Simulation summary

HSE06 gives a neutral titanium-on-copper antisite defect (12-fold site) in Cu$_{4}$Si$_{2}$Ti$_{3}$ (space group P-62m, No. 189) (calculated in a cell of 27 atoms) a density of states within about 0.4 eV of the Fermi level of 0.421 states/eV per atom.
HSEsol gives silicon incorporated on the germanium sublattice (site 2 of 7) in Ge$_{7}$Sn$_{5}$ (space group Cm, No. 8) (with 7.14% silicon) a density of states within about 0.4 eV of the Fermi level of 0.038 states/eV per atom.
r2SCAN+D3(BJ) predicts that indium incorporated on the iron sublattice (10-fold site) in Fe$_{2}$Te (space group P-3m1, No. 164) (substitution level 1/16) has a substitution energy of 0.99 eV.
PBEsol gives the (010) surface of Y2RhSi2 (space group C2/m) (8.3 Å film) a work function of 3.81 eV.
HSEsol gives Sr4BiTe3 (space group Pm-3m) a density of states within about 0.4 eV of the Fermi level of 0.433 states/eV per atom.
LDA gives chromium incorporated on the molybdenum sublattice in Chevrel phase CeMo$_{6}$S$_{8}$ (substitution level 1/12) a substitution energy of 0.28 eV.
rev-vdW-DF2 predicts that bismuth incorporated on the tellurium sublattice (site 3 of 3) in HfSe$_{3}$Te$_{3}$Zr$_{2}$ (space group P3m1, No. 156) (substitution level 1/12) has a density of states within about 0.4 eV of the Fermi level of 0.295 states/eV per atom.
rVV10 predicts that tantalum incorporated on the molybdenum sublattice in Cl$_{3}$MoO (space group P2$_{1}$/c, No. 14) (substitution level 1/8) has a net spin moment of the cell of 7 μB and a largest spin moment on one atom of 0.444 μB.